Computed values

- Y₂MnGe₄O₁₂ in Cmme, no. 67: r2SCAN+U electron density of states mass 0.42 m_e, effective density of conduction states at 300 K 6.7e+18 per cm³, distance to the next conduction band of its spin 1.40 eV, hole mass 26 m_e, hole density of states mass 11 m_e, effective density of valence states at 300 K 9.2e+20 per cm³
- V₄Ni₂C in Fd3̄m, no. 227: r²SCAN volume 11 Å³/atom
- NbFeNiRh in Pmmm: r²SCAN electrons per atom (filled shells, Nb 4d) 4.3, band centre from the Fermi level (filled shells, Nb 4d) -3.36 eV, electrons per atom (filled shells, Fe 3d) 6.7, band centre from the Fermi level (filled shells, Fe 3d) -2.83 eV, electrons per atom (filled shells, Ni 3d) 8.8, band centre from the Fermi level (filled shells, Ni 3d) -2.28 eV
- Rh10GeAs4 in R-3m: r²SCAN states at the Fermi level 0.40 per eV per atom
- SrLuCuSe₃ in Cmcm, no. 63: r²SCAN volume 24 Å³/atom
- PbV₂O₆ in Pnma, no. 62: r²SCAN electrons per atom (filled shells, O 2p) 4.8, band centre from the valence band top (filled shells, O 2p) -2.61 eV
- C16H14Cl2N2O2 in P-1: r2SCAN + SOC valence spin splitting 0.00 meV, valence spin splitting coefficient α 0.00 eV Å, conduction spin splitting 0.00 meV, conduction spin splitting coefficient α 0.00 eV Å
- C₁₂H₁₈O₅ in P1̄, no. 2: r2SCAN+rVV10 shifted to the HSE06 gap refractive index at 589 nm (at 45° from c) 1.57, refractive index at 589 nm (at 46° from c) 1.66, refractive index at 589 nm (at 7° from a) 1.73